First-principles data

Crystal & Space group & Case & Theory & Density of states within about 0.2 eV of the Fermi level [states/eV per atom] \\
\hline
AlAuGa$_2$Ge$_2$Sc$_3$ & Amm2 & - & r2SCAN meta-GGA & 0.419 \\
CuPt$_3$Y$_2$ & R$\bar{3}$m & constrained to the Y$_2$Ru$_3$Cu lattice & OFR2 & 0.558 \\